Relaxed structures from a DFT study of an ordered monolayer of the amine C18H39N (R-NH2 → RNH2*, R = octadecyl) on bare wurtzite ZnO(10-10)

They can include metastable forms, forms that only their symmetry keeps from distorting, and reference structures, such as a clean host or a free molecule. Many lattices were held, and may come from another functional. Learned potentials proposed many of the starting structures, and made any amorphous part.

A slab (54 C, 117 H, 3 N, 32 O and 32 Zn atoms), relaxed in rev-vdW-DF2 with the first 32 atoms held:
238
Lattice="12.9026 0 0 0 5.1962 0 0 0 54" pbc="T T F"
O 1.611 1.972 1
O 4.837 1.972 1
O 8.062 1.972 1
O 11.288 1.972 1
Zn 1.607 0.163 1.344
Zn 4.833 0.163 1.344
Zn 8.059 0.163 1.344
Zn 11.284 0.163 1.344
Zn 3.224 2.578 1.815
Zn 6.45 2.578 1.815
Zn 9.675 2.578 1.815
Zn 12.901 2.578 1.815
O 3.22 4.541 1.964
O 6.446 4.541 1.964
O 9.671 4.541 1.964
O 12.897 4.541 1.964
O 0.003 1.941 3.765
O 3.228 1.941 3.765
O 6.454 1.941 3.765
O 9.68 1.941 3.765
Zn -0.001 5.179 3.878
Zn 3.225 5.179 3.878
Zn 6.45 5.179 3.878
Zn 9.676 5.179 3.878
Zn 1.616 2.556 4.675
Zn 4.841 2.556 4.675
Zn 8.067 2.556 4.675
Zn 11.293 2.556 4.675
O 1.612 4.53 4.758
O 4.838 4.53 4.758
O 8.064 4.53 4.758
O 11.289 4.53 4.758
O 1.616 1.935 6.595
O 4.818 1.933 6.581
O 8.064 1.941 6.588
O 11.331 1.926 6.582
Zn 1.612 5.146 6.662
Zn 4.83 5.145 6.666
Zn 11.31 5.138 6.661
Zn 8.059 5.151 6.659
Zn 9.715 2.537 7.502
Zn 6.422 2.553 7.518
Zn 0.021 2.522 7.612
Zn 3.219 2.537 7.592
O 0.006 4.515 7.627
O 3.221 4.526 7.617
O 6.452 4.535 7.62
O 9.68 4.521 7.592
O 6.447 1.929 9.432
O 9.708 1.908 9.412
O 0.024 1.911 9.513
O 3.255 1.93 9.486
Zn 0.001 5.095 9.542
Zn 3.218 5.125 9.528
Zn 9.679 5.112 9.508
Zn 6.456 5.14 9.554
Zn 8.08 2.747 10.002
Zn 1.676 2.621 10.432
Zn 4.875 2.629 10.442
Zn 11.301 2.575 10.42
O 1.621 4.536 10.516
O 4.84 4.539 10.474
O 11.276 4.495 10.48
O 8.077 4.558 10.497
H 4.781 0.496 11.646
H 10.923 0.438 11.663
H 1.422 0.494 11.722
H 8.864 1.789 12.021
N 4.783 1.45 12.133
H 0.27 1.636 12.1
N 10.917 1.385 12.154
N 1.273 1.451 12.172
H 3.839 1.608 12.495
C 9.642 1.754 12.803
H 10.258 3.804 12.774
H 6.698 1.046 12.867
H 11.621 1.312 12.896
H 6.549 3.477 13.127
C 5.748 1.465 13.246
H 2.651 3.411 13.428
H 9.317 0.974 13.52
C 9.803 3.103 13.497
C 1.683 1.486 13.587
H 2.588 0.86 13.695
H 8.813 3.517 13.748
C 5.969 2.856 13.837
H 5.405 0.781 14.049
H 4.991 3.363 13.95
C 1.964 2.889 14.123
H 1.029 3.484 14.121
H 0.922 0.993 14.23
H 11.605 2.458 14.552
H 11.632 4.924 14.649
C 10.66 3 14.761
H 7.596 2.188 15.106
H 7.61 4.727 15.122
C 6.664 2.779 15.2
C 11.025 4.348 15.376
H 3.606 4.728 15.437
H 3.478 2.201 15.502
H 10.129 2.384 15.514
C 2.567 2.832 15.53
H 10.106 4.941 15.545
C 6.988 4.136 15.823
H 6.024 2.204 15.899
H 6.054 4.716 15.95
C 2.928 4.191 16.13
H 1.867 2.308 16.211
H 2.018 4.817 16.211
H 12.709 3.612 16.521
H 12.804 0.927 16.615
C 11.792 4.212 16.689
H 8.625 3.422 17.047
H 8.704 0.749 17.067
C 7.706 4.027 17.169
C 12.168 0.354 17.318
H 4.642 0.777 17.41
H 4.503 3.446 17.412
H 11.182 3.629 17.406
H 11.254 0.963 17.459
C 3.599 4.078 17.501
C 8.069 0.185 17.779
H 7.152 0.792 17.904
H 7.07 3.462 17.88
C 3.982 0.23 18.113
H 3.076 0.858 18.221
H 2.925 3.539 18.196
H 0.899 4.792 18.52
H 1.006 2.116 18.594
C 12.89 0.208 18.656
H 9.821 1.974 19.012
H 9.703 4.65 18.998
C 8.793 0.072 19.121
C 0.36 1.545 19.292
H 5.722 2.002 19.371
H 12.35 2.158 19.422
H 5.586 4.673 19.358
H 12.248 4.832 19.356
C 4.681 0.106 19.468
C 9.175 1.424 19.725
H 8.266 2.045 19.843
H 8.153 4.716 19.838
C 5.07 1.453 20.079
H 4.164 2.078 20.198
H 4.023 4.756 20.173
H 1.981 0.782 20.508
C 1.071 1.4 20.636
H 2.1 3.302 20.567
H 10.797 0.683 20.954
H 10.934 3.203 20.964
C 9.891 1.309 21.071
H 6.687 0.705 21.312
H 0.423 0.834 21.335
C 1.45 2.739 21.266
H 6.825 3.226 21.321
C 5.782 1.331 21.427
H 0.54 3.357 21.39
C 10.278 2.659 21.673
H 9.241 0.763 21.784
H 9.372 3.286 21.781
C 6.171 2.681 22.031
H 5.131 0.786 22.139
H 5.265 3.308 22.144
H 3.067 1.979 22.491
H 3.19 4.499 22.535
C 2.158 2.6 22.614
H 11.885 1.914 22.92
H 12.03 4.435 22.924
C 10.98 2.544 23.025
C 2.538 3.942 23.238
H 7.785 1.938 23.272
H 1.507 2.04 23.315
H 7.916 4.462 23.278
C 6.878 2.564 23.382
H 1.629 4.562 23.357
C 11.368 3.894 23.629
H 10.322 2.003 23.734
H 10.463 4.524 23.73
C 7.262 3.914 23.987
H 6.225 2.019 24.092
H 6.355 4.539 24.1
H 4.276 0.514 24.513
H 4.154 3.188 24.468
C 3.245 3.808 24.587
H 0.207 0.473 24.901
H 0.064 3.149 24.886
C 12.06 3.777 24.987
H 9.013 0.496 25.246
H 8.875 3.171 25.228
C 3.623 5.151 25.212
H 2.714 0.575 25.331
H 2.592 3.25 25.287
C 7.968 3.797 25.338
C 12.441 5.125 25.598
H 11.534 0.557 25.694
H 11.397 3.233 25.688
C 8.351 5.146 25.948
H 7.313 3.25 26.045
H 7.444 0.577 26.051
H 5.233 4.388 26.441
H 5.371 1.711 26.508
C 4.326 5.011 26.562
H 1.276 1.694 26.891
H 1.124 4.373 26.865
C 0.218 5.003 26.961
C 4.708 1.152 27.198
H 9.947 4.396 27.206
H 10.115 1.706 27.255
H 3.801 1.777 27.312
H 3.67 4.45 27.257
C 9.04 5.023 27.307
C 0.599 1.151 27.581
H 12.597 1.783 27.67
H 12.45 4.457 27.654
C 9.415 1.171 27.928
H 8.513 1.809 27.991
H 8.375 4.474 28.002
H 6.303 0.378 28.435
H 6.445 2.92 28.517
C 5.399 1.004 28.555
H 2.166 0.388 28.86
H 2.34 2.925 28.884
C 1.268 1.026 28.95
H 4.735 0.448 29.243
C 5.78 2.344 29.183
H 10.943 0.411 29.257
C 10.042 1.049 29.318
H 11.114 2.948 29.285
H 4.888 2.965 29.37
H 0.587 0.493 29.641
C 1.653 2.377 29.552
H 0.766 3.013 29.702
C 10.404 2.401 29.928
H 9.339 0.517 29.985
H 9.51 3.036 30.043
H 6.303 2.21 30.143
H 2.154 2.262 30.526
H 10.869 2.29 30.92

A slab (54 C, 117 H, 3 N, 32 O and 32 Zn atoms), relaxed in rev-vdW-DF2 with the first 32 atoms held:
238
Lattice="-6.4513 5.1962 0 -6.4513 -5.1962 0 0 0 54" pbc="T T F"
O -8.066 -3.225 1
O -4.84 -3.225 1
O -8.066 1.972 1
O -4.84 1.971 1
Zn -11.295 0.163 1.344
Zn -8.07 0.163 1.344
Zn -4.844 0.163 1.344
Zn -1.618 0.163 1.344
Zn -6.453 -2.618 1.815
Zn -9.678 2.578 1.815
Zn -6.453 2.578 1.815
Zn -3.227 2.578 1.815
O -9.682 -0.655 1.964
O -6.457 -0.655 1.964
O -3.231 -0.655 1.964
O -6.457 4.541 1.964
O -6.449 -3.255 3.765
O -9.674 1.941 3.765
O -6.449 1.941 3.765
O -3.223 1.941 3.765
Zn -9.678 -0.017 3.878
Zn -6.452 -0.017 3.878
Zn -3.227 -0.017 3.878
Zn -6.452 5.179 3.878
Zn -8.061 -2.64 4.675
Zn -4.836 -2.64 4.675
Zn -8.061 2.556 4.675
Zn -4.836 2.556 4.675
O -11.29 -0.666 4.758
O -8.065 -0.666 4.758
O -4.839 -0.666 4.758
O -1.613 -0.666 4.758
O -8.094 -3.272 6.581
O -4.842 -3.26 6.584
O -8.027 1.932 6.583
O -4.841 1.938 6.601
Zn -11.29 -0.053 6.661
Zn -8.054 -0.051 6.661
Zn -1.609 -0.059 6.669
Zn -4.831 -0.041 6.664
Zn -6.487 -2.66 7.515
Zn -9.645 2.549 7.497
O -9.67 -0.685 7.588
O -6.441 -0.672 7.622
O -3.225 -0.662 7.637
Zn -6.438 2.536 7.612
Zn -3.236 2.522 7.602
O -6.446 4.524 7.617
O -6.485 -3.297 9.418
O -9.663 1.9 9.386
Zn -9.687 -0.12 9.497
Zn -6.462 -0.037 9.53
O -3.228 1.944 9.516
O -6.449 1.953 9.524
Zn -6.409 5.084 9.547
Zn -3.188 -0.044 9.565
Zn -4.846 -2.485 9.964
Zn -8.051 -2.585 10.445
Zn -8.096 2.608 10.424
O -8.053 -0.669 10.474
O -4.831 -0.675 10.493
O -1.587 -0.674 10.502
O -11.259 -0.613 10.53
Zn -4.812 2.668 10.481
H -8.419 0.446 11.652
H -5.034 0.508 11.737
H -1.325 0.504 11.688
H -9.743 1.398 11.87
N -8.729 1.394 12.036
N -7.771 -3.737 12.161
N -5.192 1.455 12.184
H -6.21 1.574 12.219
H -5.751 -3.14 12.291
H -2.139 1.476 12.776
C -6.561 -3.473 12.968
H -7.391 3.425 13.299
H -9.93 -1.857 13.431
H -6.2 -4.401 13.455
H -7.233 -1.502 13.495
C -8.466 1.559 13.473
H -2.668 -1.581 13.577
H -3.75 0.874 13.598
C -4.65 1.517 13.556
H -7.573 0.962 13.739
H -5.174 3.595 13.822
C -8.241 3.011 13.875
C -6.845 -2.401 14.013
C -4.315 2.93 14.03
H -9.298 1.138 14.069
H -4.882 -1.523 14.259
H -5.363 1.06 14.272
H -7.662 -2.764 14.67
C -5.647 -2.022 14.884
H -5.17 -2.939 15.287
H -6.678 4.841 15.307
C -7.989 3.123 15.373
H -9.07 -0.565 15.517
C -3.983 2.957 15.525
H -6.575 -0.221 15.646
H -1.929 0.048 15.573
H -3.187 2.215 15.743
H -7.189 2.41 15.661
C -1.138 -0.681 15.844
H -10.76 -0.116 15.785
H -8.891 2.795 15.924
C -6.053 -1.113 16.047
C -9.992 -0.872 16.044
H -4.869 2.617 16.097
H -4.137 -0.139 16.324
H -6.802 -1.64 16.669
C -4.899 -0.656 16.939
H -5.964 -4.158 17.317
C -0.889 -0.632 17.347
H -4.392 -1.543 17.369
H -8.363 0.826 17.538
H -7.652 -3.705 17.593
C -9.742 -0.842 17.553
H -5.864 1.152 17.635
H -6.575 3.806 17.611
H -8.977 -1.601 17.812
H -10.049 1.286 17.805
C -6.886 -4.464 17.85
H -1.809 -0.934 17.882
H -10.664 -1.148 18.086
C -5.352 0.27 18.07
C -9.287 0.524 18.068
H -3.447 1.256 18.361
H -6.114 -0.249 18.683
C -4.215 0.745 18.974
H -5.252 -2.782 19.349
C -6.639 -4.442 19.355
H -3.712 -0.135 19.422
H -6.94 -2.32 19.61
H -12.332 -0.013 19.612
C -9.039 0.562 19.577
H -7.668 2.236 19.559
H -5.181 2.563 19.644
H -8.272 -0.194 19.84
H -9.357 2.688 19.821
C -6.181 -3.084 19.872
H -1.113 0.452 19.882
H -9.961 0.254 20.108
C -4.677 1.682 20.091
C -8.592 1.932 20.088
H -9.224 -2.528 20.388
H -5.445 1.171 20.703
C -3.544 2.159 20.999
C -5.947 -3.062 21.379
H -4.564 -1.399 21.378
H -3.043 1.278 21.449
H -5.19 -3.827 21.646
H -6.254 -0.939 21.619
C -8.349 1.975 21.597
H -6.99 3.659 21.586
H -10.957 -1.216 21.665
H -2.233 -1.097 21.833
H -6.878 -3.363 21.898
C -5.497 -1.7 21.895
H -7.576 1.226 21.865
H -9.27 1.66 22.126
C -4.008 3.097 22.113
C -7.916 3.349 22.108
H -8.552 -1.122 22.422
H -4.781 2.589 22.721
C -9.328 -1.629 23.028
C -5.278 -1.667 23.403
H -3.901 0.004 23.403
H -8.834 -2.512 23.481
H -5.595 0.457 23.634
C -7.687 3.394 23.619
H -6.328 5.079 23.617
H -4.521 -2.427 23.682
H -10.294 0.193 23.687
H -1.573 0.323 23.849
H -6.211 -1.966 23.916
C -4.835 -0.3 23.916
H -6.916 2.646 23.894
C -9.798 -0.689 24.139
C -0.807 -0.427 24.131
H -8.612 3.079 24.14
H -7.892 0.289 24.453
H -10.573 -1.197 24.744
C -8.671 -0.217 25.057
C -4.625 -0.262 25.427
H -3.263 1.422 25.437
H -8.178 -1.098 25.514
C -0.591 -0.383 25.643
H -5.686 -3.892 25.655
H -3.864 -1.016 25.71
H -9.639 1.606 25.708
H -4.963 1.859 25.659
H -7.385 -3.454 25.878
H -5.56 -0.569 25.933
C -4.197 1.109 25.944
H -6.273 4.066 25.925
C -6.619 -4.204 26.162
H -1.52 -0.699 26.156
C -9.145 0.726 26.164
H -7.241 1.706 26.475
H -9.922 0.219 26.769
C -8.017 1.199 27.081
H -9.119 -2.34 27.488
H -7.522 0.317 27.534
C -3.997 1.146 27.457
C -6.413 -4.166 27.676
H -5.071 -2.467 27.7
H -3.223 0.405 27.742
H -8.982 3.022 27.742
H -4.377 3.259 27.692
H -6.772 -2.047 27.93
H -12.093 0.285 27.957
H -4.929 0.818 27.954
C -3.601 2.523 27.984
C -6 -2.793 28.205
H -0.892 0.707 28.181
C -8.485 2.139 28.192
H -6.589 3.129 28.488
H -9.258 1.634 28.801
C -7.349 2.609 29.101
H -8.606 -0.849 29.539
H -6.842 1.725 29.532
C -3.414 2.566 29.501
C -5.788 -2.765 29.72
H -4.46 -1.035 29.768
H -1.869 -0.771 29.825
H -10.337 -0.523 29.788
H -2.617 1.855 29.788
H -5.008 -3.501 29.99
C -9.524 -1.233 30.015
H -6.176 -0.639 30.021
H -4.336 2.203 29.991
H -6.712 -3.105 30.225
C -5.392 -1.384 30.241
C -7.819 3.528 30.227
H -8.54 3.014 30.884
H -6.978 3.869 30.852
H -9.366 -1.223 31.105
H -5.235 -1.389 31.331

A slab (54 C, 117 H, 3 N, 32 O and 32 Zn atoms), relaxed in rev-vdW-DF2 with the first 32 atoms held:
238
Lattice="-9.677 5.1962 0 -3.2257 -5.1962 0 0 0 54" pbc="T T F"
O -4.84 -3.225 1
O -11.292 1.971 1
O -8.066 1.971 1
O -4.84 1.972 1
Zn -11.295 0.163 1.344
Zn -8.07 0.163 1.344
Zn -4.844 0.163 1.344
Zn -1.618 0.163 1.344
Zn -6.453 -2.618 1.815
Zn -3.227 -2.618 1.815
Zn -9.678 2.578 1.815
Zn -6.453 2.578 1.815
O -9.682 -0.655 1.964
O -6.457 -0.655 1.964
O -3.231 -0.655 1.964
O -9.682 4.541 1.964
O -6.449 -3.256 3.765
O -3.223 -3.256 3.765
O -9.674 1.941 3.765
O -6.449 1.941 3.765
Zn -9.678 -0.017 3.878
Zn -6.452 -0.017 3.878
Zn -3.227 -0.017 3.878
Zn -9.678 5.179 3.878
Zn -4.836 -2.64 4.675
Zn -11.287 2.556 4.675
Zn -8.061 2.556 4.675
Zn -4.836 2.556 4.675
O -11.29 -0.666 4.758
O -8.065 -0.666 4.758
O -4.839 -0.666 4.758
O -1.613 -0.666 4.758
O -4.845 -3.246 6.606
O -11.327 1.929 6.574
O -8.068 1.938 6.586
O -4.806 1.917 6.576
Zn -11.305 -0.052 6.666
Zn -4.835 -0.07 6.668
Zn -8.062 -0.049 6.66
Zn -1.626 -0.032 6.665
Zn -9.719 2.548 7.496
Zn -6.412 2.534 7.504
Zn -6.456 -2.677 7.623
Zn -3.235 -2.642 7.594
O -9.684 -0.674 7.603
O -6.456 -0.684 7.606
O -3.224 -0.653 7.644
O -9.69 4.53 7.626
O -9.706 1.926 9.404
O -6.425 1.908 9.406
O -6.48 -3.253 9.541
O -3.209 -3.263 9.484
Zn -9.629 -0.066 9.52
Zn -6.47 -0.112 9.521
Zn -0.054 -0.052 9.548
Zn -3.249 -0.064 9.576
Zn -8.058 2.749 9.927
Zn -4.83 -2.572 10.421
Zn -11.282 2.603 10.436
Zn -8.092 -2.547 10.488
O -4.86 -0.658 10.519
O -1.637 -0.675 10.528
O -11.289 -0.645 10.463
O -8.064 -0.629 10.515
H -5.214 0.501 11.722
H -11.029 0.494 11.776
H -1.782 0.576 11.84
H -8.831 1.375 11.87
H -6.55 1.438 11.87
N -5.546 1.442 12.091
H -3.601 -3.928 12.232
N -4.598 -3.708 12.165
N -10.886 1.456 12.191
C -9.506 1.62 12.708
H -9.995 3.722 12.786
H -11.538 1.585 12.972
H -8.284 3.399 12.969
H -6.031 -2.644 13.263
C -9.28 3.03 13.271
C -5.088 -3.183 13.449
H -3.823 -1.431 13.377
H -7.872 -1.582 13.508
H -9.287 0.859 13.483
C -5.379 1.58 13.548
H -9.613 -1.712 13.723
H -4.412 1.13 13.826
C -8.653 -2.169 14.029
C -4.092 -2.228 14.099
H -6.158 0.995 14.08
H -5.311 -4.005 14.159
H -3.158 -2.776 14.34
C -9.402 3.099 14.795
H -11.593 -0.203 14.896
H -0.453 -0.072 15.028
H -10.373 2.675 15.124
H -5.545 -1.023 15.152
H -8.623 2.454 15.247
C -9.261 4.517 15.349
C -4.651 -1.631 15.39
C -8.486 -2.075 15.544
H -3.264 0.028 15.529
H -7.685 -0.065 15.57
H -7.543 -2.578 15.84
H -9.432 -0.146 15.831
H -5.009 -2.452 16.043
H -6.074 2.553 16.039
C -8.477 -0.646 16.084
C -3.656 -0.78 16.177
H -2.781 -1.398 16.459
H -11.42 1.316 16.936
C -9.134 4.564 16.871
H -5.157 0.441 17.141
H -3.497 -3.847 17.177
H -8.243 3.981 17.178
H -10.003 4.051 17.329
C -4.277 -0.167 17.431
C -12.256 0.785 17.435
C -8.252 -0.581 17.594
H -7.413 1.412 17.63
H -2.921 1.511 17.601
H -7.303 -1.096 17.843
H -9.159 1.362 17.902
H -9.052 -1.151 18.108
H -4.67 -0.979 18.075
C -8.211 0.842 18.146
C -3.316 0.698 18.243
H -2.438 0.093 18.546
C -12.046 0.825 18.948
H -11.142 2.789 19.004
H -11.123 0.27 19.206
H -4.849 1.904 19.178
H -3.216 -2.406 19.263
H -3.198 -4.914 19.447
C -2.286 -2.953 19.512
C -3.967 1.307 19.483
H -5.862 -2.194 19.664
C -7.971 0.898 19.653
H -7.112 2.882 19.69
H -7.025 0.373 19.894
H -8.859 2.848 19.962
H -4.36 0.492 20.125
H -8.773 0.334 20.172
C -7.916 2.321 20.207
C -6.249 -3.013 20.303
H -5.365 -3.607 20.609
C -2.062 -2.905 21.023
H -1.191 -0.925 21.068
H -7.797 -1.822 21.237
H -2.941 -0.954 21.332
H -10.805 1.753 21.276
H -2.877 -3.46 21.53
C -6.91 -2.412 21.543
C -2 -1.484 21.58
H -5.589 -0.708 21.72
C -7.679 2.376 21.715
H -10.049 -0.833 21.752
H -6.734 1.851 21.957
H -8.57 4.324 22.025
H -8.482 1.813 22.232
H -4.069 1.966 22.184
C -7.625 3.799 22.269
C -5.972 -1.528 22.362
H -5.084 -2.116 22.668
H -4.149 -4.634 23.126
C -1.773 -1.427 23.09
H -7.52 -0.338 23.296
H -10.509 3.242 23.342
H -2.672 0.517 23.396
H -2.58 -1.99 23.601
C -6.633 -0.927 23.601
C -1.725 -0.003 23.642
H -9.762 0.648 23.819
H -5.312 0.777 23.778
C -7.387 3.855 23.777
H -6.44 3.333 24.018
H -11.509 0.605 24.085
H -7.017 -1.745 24.242
C -10.565 0.081 24.332
H -8.188 3.288 24.294
C -5.695 -0.041 24.42
H -4.808 -0.63 24.727
H -3.884 -3.143 25.188
C -1.494 0.057 25.152
H -0.548 -0.461 25.402
H -7.244 1.148 25.353
H -5.632 -3.201 25.459
C -4.681 -3.714 25.704
H -2.295 -0.511 25.666
C -6.357 0.56 25.659
C -10.333 0.135 25.841
H -5.046 2.272 25.841
H -9.48 2.123 25.897
H -9.387 -0.388 26.085
H -11.228 2.081 26.155
H -6.74 -0.259 26.3
H -11.136 -0.433 26.354
C -10.286 1.555 26.404
C -5.42 1.446 26.479
H -4.528 0.86 26.776
C -4.45 -3.655 27.214
H -3.615 -1.659 27.253
H -6.974 2.616 27.426
H -3.502 -4.173 27.461
H -5.363 -1.718 27.525
H -2.022 0.969 27.727
C -6.082 2.031 27.725
C -4.413 -2.232 27.769
H -8.017 -1.441 27.928
C -10.062 1.596 27.914
H -9.201 3.58 28.002
H -1.275 -1.652 28.236
H -9.118 1.069 28.158
H -10.867 1.023 28.416
H -6.46 1.204 28.357
C -10.016 3.01 28.492
C -8.378 -2.281 28.555
H -7.477 -2.859 28.841
C -4.179 -2.17 29.279
H -3.318 -0.167 29.321
H -3.238 -2.697 29.522
H -9.944 -1.151 29.521
H -5.07 -0.209 29.621
H -4.981 -2.73 29.794
C -9.041 -1.718 29.813
C -4.123 -0.739 29.813
H -7.762 0.036 30.023
C -9.808 3.039 30.006
H -12.15 -0.165 30.12
H -8.876 2.499 30.254
H -1.007 -0.19 30.367
H -6.168 2.64 30.442
H -10.625 2.475 30.496
C -8.111 -0.819 30.627
C -9.751 4.457 30.574
H -3.937 -0.714 30.898
H -7.219 -1.372 30.965
H -8.613 -0.412 31.518
H -9.596 4.454 31.663

A slab (32 O and 32 Zn atoms), relaxed in rev-vdW-DF2 with the first 32 atoms held:
64
Lattice="12.9026 0 0 0 5.1962 0 0 0 54" pbc="T T F"
O 1.611 1.972 1
O 4.837 1.972 1
O 8.062 1.972 1
O 11.288 1.972 1
Zn 1.607 0.163 1.344
Zn 4.833 0.163 1.344
Zn 8.059 0.163 1.344
Zn 11.284 0.163 1.344
Zn 3.224 2.578 1.815
Zn 6.45 2.578 1.815
Zn 9.675 2.578 1.815
Zn 12.901 2.578 1.815
O 3.22 4.541 1.964
O 6.446 4.541 1.964
O 9.671 4.541 1.964
O 12.897 4.541 1.964
O 0.003 1.941 3.765
O 3.228 1.941 3.765
O 6.454 1.941 3.765
O 9.68 1.941 3.765
Zn -0.001 5.179 3.878
Zn 3.225 5.179 3.878
Zn 6.45 5.179 3.878
Zn 9.676 5.179 3.878
Zn 1.616 2.556 4.675
Zn 4.841 2.556 4.675
Zn 8.067 2.556 4.675
Zn 11.293 2.556 4.675
O 1.612 4.53 4.758
O 4.838 4.53 4.758
O 8.064 4.53 4.758
O 11.289 4.53 4.758
O 1.617 1.928 6.587
O 4.843 1.927 6.586
O 8.069 1.927 6.586
O 11.295 1.927 6.587
Zn 1.616 5.137 6.673
Zn 4.844 5.135 6.674
Zn 8.066 5.135 6.674
Zn 11.291 5.135 6.674
Zn 0.005 2.555 7.521
Zn 3.23 2.555 7.519
Zn 6.456 2.555 7.517
Zn 9.681 2.554 7.518
O 0.003 4.53 7.629
O 3.229 4.53 7.629
O 6.455 4.529 7.632
O 9.679 4.529 7.63
O 6.461 1.915 9.449
O 0.008 1.918 9.453
O 3.234 1.916 9.451
O 9.684 1.915 9.452
Zn 0.003 5.136 9.6
Zn 3.229 5.135 9.6
Zn 6.453 5.136 9.608
Zn 9.679 5.135 9.603
Zn 1.623 2.727 10.133
Zn 4.849 2.728 10.126
Zn 8.073 2.725 10.138
Zn 11.297 2.73 10.129
O 1.616 4.553 10.475
O 4.84 4.551 10.48
O 8.067 4.551 10.483
O 11.293 4.554 10.478

A slab (36 C, 78 H, 2 N, 24 O and 24 Zn atoms), relaxed in rev-vdW-DF2 with the first 24 atoms held:
164
Lattice="9.677 0 0 0 5.1962 0 0 0 54" pbc="T T F"
O 1.611 1.972 1
O 4.837 1.972 1
O 8.062 1.972 1
Zn 1.607 0.163 1.344
Zn 4.833 0.163 1.344
Zn 8.059 0.163 1.344
Zn 3.224 2.578 1.815
Zn 6.45 2.578 1.815
Zn 9.676 2.578 1.815
O 3.22 4.541 1.964
O 6.446 4.541 1.964
O 9.671 4.541 1.964
O 0.003 1.941 3.765
O 3.228 1.941 3.765
O 6.454 1.941 3.765
Zn -0.001 5.179 3.878
Zn 3.225 5.179 3.878
Zn 6.45 5.179 3.878
Zn 1.616 2.556 4.675
Zn 4.841 2.556 4.675
Zn 8.067 2.556 4.675
O 1.612 4.53 4.758
O 4.838 4.53 4.758
O 8.064 4.53 4.758
O 1.575 1.93 6.586
O 4.846 1.939 6.585
O 8.101 1.931 6.587
Zn 1.591 5.141 6.665
Zn 4.849 5.149 6.66
Zn 8.085 5.142 6.668
Zn 3.195 2.536 7.5
Zn 6.489 2.545 7.512
Zn 0 2.534 7.643
O 3.226 4.522 7.587
O 6.459 4.529 7.614
O 0.001 4.526 7.652
O 3.204 1.913 9.407
O 6.474 1.922 9.422
O 9.667 1.932 9.547
Zn 3.227 5.115 9.502
Zn 6.471 5.13 9.541
Zn 0.007 5.12 9.58
Zn 4.834 2.74 9.981
Zn 1.622 2.6 10.458
Zn 8.03 2.618 10.477
O 1.637 4.519 10.492
O 8.063 4.535 10.518
O 4.839 4.553 10.479
H 2.007 0.475 11.651
H 7.953 0.512 11.73
N 2.125 1.428 12.116
N 7.788 1.462 12.185
H 5.739 1.026 12.279
H 3.13 1.578 12.259
H 5.772 3.469 12.67
H 8.558 1.651 12.832
C 6.519 1.441 12.946
H 0.363 3.308 12.972
H 0.54 0.781 13.297
C 1.405 1.46 13.399
C 6.124 2.814 13.491
H 6.608 0.727 13.79
C 0.939 2.855 13.805
H 7.022 3.305 13.913
H 1.819 3.513 13.945
H 2.025 1.027 14.209
H 4.175 2.161 14.201
H 4.122 4.642 14.392
C 5.062 2.7 14.59
H 8.696 4.651 14.689
H 8.911 2.13 14.93
C 0.093 2.814 15.077
C 4.618 4.039 15.179
H 5.457 2.061 15.406
C 9.244 4.175 15.527
H 5.512 4.616 15.485
H 0.418 4.845 15.755
H 0.682 2.362 15.9
H 2.799 3.293 16.098
H 2.722 0.619 16.215
H 7.286 0.753 16.434
C 3.688 3.885 16.387
H 7.461 3.428 16.498
C 8.327 4.075 16.743
C 3.235 0.019 16.992
C 7.825 0.229 17.25
H 4.202 3.287 17.166
H 4.123 0.612 17.286
H 8.69 0.873 17.501
H 8.863 3.556 17.563
H 1.432 4.443 17.913
H 1.308 1.767 17.972
H 5.878 1.989 18.197
H 6.043 4.661 18.212
C 2.308 5.058 18.198
C 6.911 0.105 18.467
C 1.826 1.196 18.768
C 6.417 1.447 19.001
H 2.828 4.485 18.991
H 2.701 1.812 19.054
H 7.286 2.083 19.26
H 7.449 4.764 19.273
H 0.021 0.429 19.69
H 9.558 2.948 19.713
H 4.638 0.672 19.961
C 0.893 1.052 19.971
H 4.474 3.193 19.963
C 5.506 1.309 20.22
C 0.403 2.393 20.519
H 1.411 0.494 20.776
C 5.011 2.647 20.765
H 1.274 3.019 20.794
H 6.046 0.765 21.02
H 5.879 3.282 21.028
H 8.279 1.631 21.45
H 8.131 4.151 21.454
H 3.228 1.869 21.717
C 9.149 2.26 21.724
H 3.068 4.391 21.738
C 4.097 2.503 21.981
C 8.657 3.603 22.262
H 9.671 1.71 22.532
C 3.605 3.839 22.535
H 9.527 4.233 22.532
H 4.635 1.952 22.779
H 4.474 4.47 22.802
H 6.704 0.165 23.204
H 6.86 2.841 23.203
H 1.671 0.387 23.517
H 1.819 3.061 23.482
C 7.73 3.472 23.47
C 2.691 3.689 23.751
C 7.24 4.816 24.007
H 8.111 0.252 24.266
H 8.257 2.927 24.278
C 2.2 5.023 24.314
H 3.225 3.13 24.545
H 3.071 0.453 24.591
H 5.284 1.373 24.999
H 5.452 4.06 24.971
H 0.411 4.239 25.243
C 6.329 4.686 25.228
H 0.26 1.569 25.28
C 1.277 4.869 25.523
C 5.855 0.832 25.781
H 6.733 1.468 26.003
H 6.865 4.133 26.024
C 0.775 1.004 26.083
H 1.806 4.313 26.321
H 1.641 1.629 26.379
H 4.111 0.079 26.816
H 3.962 2.616 26.85
H 8.649 0.218 26.977
C 4.996 0.704 27.039
H 8.476 2.754 27.041
C 9.508 0.847 27.276
C 4.549 2.054 27.596
H 5.566 0.154 27.811
C 9.006 2.182 27.821
H 5.417 2.677 27.866
H 0.349 0.289 28.077
H 0.164 2.809 28.173
H 3.924 1.938 28.496
H 8.309 2.044 28.663
